GGA-PBE predicts that a sheet of ordered Hf₀.₅Ti₀.₅AsBr (+4% biaxial strain in its plane) (remark: doubtful) has an electron affinity of 4.01 eV.
HSE06@PBE predicts that a sheet of WTe₂ (+1.6% uniaxial strain in its plane, at right angles to a shortest lattice vector, other dimensions held) has an electron affinity of 3.24 eV.
GGA-PBEsol gives a sheet of GeSc₂Te₄ (+0.8% uniaxial strain along a shortest lattice vector) an electron affinity of 4.56 eV.
GGA-PBEsol gives a sheet of PdPtSe₂S₂ (+0.8% biaxial strain in its plane) (remark: doubtful: the cell may not be fully relaxed) an electron affinity of 4.46 eV.
r²SCAN predicts that a sheet of GaS (on the lattice of GaSe) has an electron affinity of 4.34 eV.
r²SCAN predicts that a sheet of SnSb₂Te₄ has an electron affinity of 4.20 eV.
GGA-PBE predicts that a sheet of Sb4Se5S (+1.6% uniaxial strain in its plane, at right angles to a shortest lattice vector) has an electron affinity of 4.71 eV.
RPBE predicts that a sheet of BiInSb₄Se₆Te₃ (+4.8% biaxial strain in its plane) (remark: doubtful) has an electron affinity of 4.85 eV.
GGA-PBE gives a sheet of PbSn₃S₂Se₂ (+0.75% biaxial strain in its plane) (remark: doubtful) an electron affinity of 3.30 eV.
HSE gives a sheet of CoCl₂ (+4% uniaxial strain along a shortest lattice vector) an electron affinity of 4.49 eV.
r²SCAN gives a sheet of GaTlTe₂ (remark: doubtful) an electron affinity of 3.94 eV.
PBEsol+D3 gives a sheet of Zn₂PBr (+0.75% uniaxial strain along a shortest lattice vector) (remark: doubtful) an electron affinity of 3.83 eV.
r²SCAN predicts that a sheet of WSeTe (+4.5% biaxial strain in its plane) (remark: doubtful) has an electron affinity of 3.98 eV.
r²SCAN predicts that a sheet of SnPbCl₄ has an electron affinity of 4.23 eV.
GGA-PBEsol predicts that a sheet of ordered Sn₀.₇₅Ge₀.₂₅Se (remark: doubtful) has an electron affinity of 3.52 eV.
HSE03 gives a sheet of TiZr2S6 (+1.2% uniaxial strain in its plane, at right angles to a shortest lattice vector) an electron affinity of 5.36 eV.
optB88-vdW predicts that a sheet of GaSe has an electron affinity of 4.29 eV.
r²SCAN predicts that a sheet of AlNbAs2I2 (remark: doubtful) has an electron affinity of 5.28 eV.
HSEsol gives a sheet of SnGeSSe (+2% biaxial strain in its plane) (remark: doubtful) an electron affinity of 3.68 eV.
HSE predicts that a sheet of GeSe (-3% biaxial strain in its plane) has an electron affinity of 3.22 eV.
PW91 gives a sheet of NaBiCl4 an electron affinity of 4.83 eV.
PBEsol+D3(BJ) predicts that a sheet of CdI₂ has an electron affinity of 3.77 eV.
GGA-PBEsol predicts that a sheet of CdGeI₆ (+1.6% biaxial strain in its plane) has an electron affinity of 5.68 eV.
GGA-PBE predicts that a sheet of ZnO has an electron affinity of 3.61 eV.
PBE+D3(BJ) predicts that a sheet of Bi₂Se₂Te (+1.5% biaxial strain in its plane) has an electron affinity of 4.95 eV.
HSE03 gives a sheet of MoSe₂ (-0.5% uniaxial strain along a shortest lattice vector) an electron affinity of 3.85 eV.
GGA-PBEsol predicts that a sheet of BiTeI (+2% biaxial strain in its plane) (remark: doubtful) has an electron affinity of 4.61 eV.
LDA gives a sheet of InBr an electron affinity of 2.76 eV.
revPBE+D3 gives a sheet of CdCaCl₄ (+3% uniaxial strain in its plane, at right angles to a shortest lattice vector) an electron affinity of 4.01 eV.
GGA-PBEsol gives a sheet of NiO₂ (+1.5% biaxial strain in its plane) an electron affinity of 6.80 eV.
HSE06@PBE predicts that a sheet of PtZrS₂Se₂ (remark: doubtful) has an electron affinity of 5.03 eV.
SCAN gives a sheet of GeBi2Te4 (+1% uniaxial strain in its plane, at right angles to a shortest lattice vector) (remark: doubtful) an electron affinity of 4.46 eV.